Computed values

r²SCAN+rVV10 gives MgICl (C2/m) a volume of 28.4 Å³ per atom.

r2SCAN gives Ga2FeMg6 (P-62m) a mean Bader charge (Mg) of 1.41 e, a mean Bader charge (Fe) of -3.59 e and a mean Bader charge (Ga) of -2.45 e.

r2SCAN gives Sc5ZrIr4 (P4/mmm) a bulk modulus of 130 GPa.

r2SCAN predicts that YRhSn (P-62m) has a states at the Fermi level of 0.59 per eV per atom.

r2SCAN gives SnRh6Mn5 (Immm) a sizes of spin moments (with spin-orbit coupling, Mn) of 3.94 μB.

r2SCAN gives Nb3Ta2B6 (Cmmm) an electrons per atom (filled shells, Ta 5d) of 3.9, a band centre from the Fermi level (filled shells, Ta 5d) of -3.49 eV, an electrons per atom (filled shells, Nb 4d) of 4.1, a band centre from the Fermi level (filled shells, Nb 4d) of -3.72 eV, an electrons per atom (filled shells, B 2p) of 2.5 and a band centre from the Fermi level (filled shells, B 2p) of -5.15 eV.

r2SCAN predicts that orthorhombic LiTiO5P has an electrons per atom (filled shells, Ti 3d) of 2.0, a band centre from the valence band top (filled shells, Ti 3d) of -3.03 eV, an electrons per atom (filled shells, P 3p) of 1.0, a band centre from the valence band top (filled shells, P 3p) of -5.25 eV, an electrons per atom (filled shells, O 2p) of 5.0 and a band centre from the valence band top (filled shells, O 2p) of -2.63 eV.

r²SCAN+rVV10 predicts that Bi3Ca (Cmcm) has a resistivity times mean free path along worst axis of 19.4 ×10⁻¹⁶ Ω m².